Computed values

When the point defect V_As^0 (next to 3 Co, 1 Ni and 6 Si) in CoNiSi2As2 in R3m (24 atoms/cell) is calculated with r²SCAN+rVV10, the density of states within about 0.4 eV of the Fermi energy is 0.449 states/eV per atom.

When the point defect Sb_Mo in a sheet of TaMoS4 (16.7% Sb-doped) is calculated with DFT-PBE, the density of states within about 0.4 eV of the Fermi energy is 0.315 states/eV per atom.

We ran DFT-PBEsol on the point defect La_Al^0 (3-fold site) in La3Al3N2O6 in Cm (28-atom supercell, elemental reference states) and found that its energy of formation is -0.71 eV.

We ran PBE0@PBE on the (010) face of monoclinic Ga2S3 (slab thickness = 12.6 Å) and found that its CBM depth below vacuum is 3.68 eV.

We ran DFT-PBE on the point defect V_Mo^0 (site 2 of 2) in WMo3N4 in P-3m1 (32 atoms/cell) and found that its density of states within about 0.4 eV of the Fermi energy is 0.394 states/eV per atom.

When the (11-20) surface of CdCuSe2 in R3m (8.0 Å film) is calculated with DFT-PBE, the electron work function is 5.45 eV.

We ran DFT-r2SCAN on a sheet of Cr2I5Cl and found that its total magnetic moment per atom is 0.75 Bohr magnetons per atom.

We ran DFT-r2SCAN on the (100) face of La2Si3N4O3 in P-42_1m (slab thickness = 11.7 Å) and found that its ionization potential (IP) is 4.15 eV.